DFT results

compound & space group & functional & result & experimental value \\
\hline
BaSrTi$_{2}$O$_{6}$ & I4mm & PBEsol & lattice constant a 5.557 Å; lattice constant c 7.932 Å & - \\
TiO$_{2}$ & I4/mmm & LDA & lattice constant a 8.583 Å; lattice constant c 3.744 Å; density 3.846 g/cm³; mean distance to the nearest neighbour 1.837 Å; mean distance from Ti to its 4 nearest neighbours 1.861 Å & TiO2 (rutile, P42/mnm): density 4.25 g/cm³ (synthetic) \\
MgCdSTe & Pmm2 & PBEsol & lattice constant a 4.341 Å; lattice constant b 4.330 Å; lattice constant c 6.014 Å; density 4.353 g/cm³; mean distance to the nearest neighbour 2.574 Å; mean distance from Te to its 4 nearest neighbours 2.760 Å & - \\
CoNi$_{2}$Al$_{3}$ & P$\bar{3}$m1 & PBEsol & lattice constant a 4.032 Å; lattice constant c 4.940 Å; density 6.143 g/cm³; mean distance to the nearest neighbour 2.451 Å; shortest distance between two atoms 2.443 Å & - \\